Calculated properties

Formula, Case, Functional, Remark, Result
reaction Al(N(CH3)2)2(Me-amd)* → Al(N(CH3)2)(Me-amd)* + N(CH3)2* on Al/Cu-terminated θ-CuAl2(101), "Me-amd: N,N'-dimethylacetamidinate", r2SCAN+rVV10//rev-vdW-DF2, the same calculation in rev-vdW-DF2 missed its lab check, "forward barrier Ea,fwd, referenced to the adsorbed reactant 0.62 eV; transition-state energy relative to the gas-phase reactant -1.92 eV"
"*(CH3)3CNH2 → *(CH3)3CNH + *H on NH*-precovered Mo(110), 10.7 NH* nm⁻²", in-plane cell area 1.12 nm², RPBE//rev-vdW-DF2, "the reactant is unbound in this method, so this means little", "forward barrier Ea,fwd, referenced to the adsorbed reactant 1.35 eV"
the reaction N2H4* → NH2NH* + H* on Ir(211) precovered with 1.8 CH2CHCH2 per nm², 1.09 nm² cell, rev-vdW-DF2, this method missed its lab check on clean surfaces' barriers, "forward barrier Ea,fwd, referenced to the adsorbed reactant 0.55 eV; reverse barrier referenced to the products adsorbed separately 1.26 eV; ΔETS relative to the clean surface (gas-phase reference for both) 0.39 eV"
the reaction CH3Cl* → CH3* + Cl* on Al-terminated D023-ZrAl3(110), -, optB88-vdW//rev-vdW-DF2, the same calculation in rev-vdW-DF2 missed its lab check, "forward barrier Ea,fwd, referenced to the adsorbed reactant 0.35 eV; transition-state energy relative to the gas-phase reactant -0.05 eV"